Calculated properties

## Nb3Te4 (P63/m), Na_Nb, 1 out of 18
DFT (r2SCAN) results
ΔE_sub: 0.29 eV

## magnesium telluride (MgTe), (010)-oriented film, thickness of about 14 Å, with substitution of the outermost Te by Se
rMGGAC results
IP: 6.14 eV